1. tetragonal rutile SnO2, sheared by +0.75% between the [100] and [001] axes: GGA-PBE E_strained − E_unstrained 0.190 meV per atom, stress in shear 0.636 GPa